With r2SCAN meta-GGA, we obtain for PtRbO6Cl (P312) (uniaxial strain ε = +1% along [0001]) an ε(0) of 8.4. Calculations on Ba5Sb2OSe (P4/mmm) with DFT (PBEsol) yield a θD from elastic constants of 201.8 K. With DFT (PBEsol), we obtain for Ba3HfZr2O9 (P-3m1) (remark: doubtful) a hole eff. mass (directional harmonic avg.) of 1.225 m_0. Calculations on Rb2LaBiS4 (P2/m) with HSE06 hybrid DFT yield a theoretical electronic band gap of 2.67 eV. Calculations on the Ta-Fe-Co-Pd compound Ta2FeCoPd4 (Cmmm) with HSE06 hybrid DFT yield a theoretical electronic band gap of 0.00 eV. Calculations on TiNbGeSi3 (C2) (constrained to the HfTiGeSi3 lattice) with r2SCAN meta-GGA yield a ρ(300 K) of 15.1 μΩ·cm. Calculations on CdHg3STe3 (R3m) with MS0 yield a mean atomic volume of 32.2 Å³ per atom. With DFT (PBEsol), we obtain for PtAg2Au (P4/mmm) a mean atomic volume of 16.2 Å³ per atom. With HSE06 hybrid DFT, we obtain for TlAgGeCl6 (P312) a formation enthalpy of -0.85 eV atom⁻¹. Calculations on Ga2InB2Sb5 (R3m) with BEEF-vdW yield a theoretical electronic band gap of 0.00 eV. With DFT-LDA, we obtain for Cd2CaGeSi (I4mm) a mean atomic volume of 20.7 Å³ per atom. Calculations on CaBaS2O8 (R-3) with r2SCAN+D4 yield a hole eff. mass (directional harmonic avg.) of 2.409 m_0. Calculations on PbCdSn2Se4 (Pmmm) with B3PW91 yield a mean atomic volume of 27.0 Å³ per atom. Calculations on Li2RbSbBr6 (R-3) (+1.6% (0001) biaxial strain) with DFT-LDA yield an energy relative to the unstrained structure of 1.785 meV per atom and an average of the two in-plane principal stresses (tension taken as positive) of 0.568 GPa. With DFT (PBEsol), we obtain for LiAgTa2Se6 (R3) a lowest q = 0 optical phonon frequency ν_opt (minus sign if imaginary) of 42.76 cm⁻¹. With rigid-ion Morse (force field), we obtain for calcium magnesium oxide (CaMgO2) (Pmmn) a mean atomic volume of 11.6 Å³ per atom.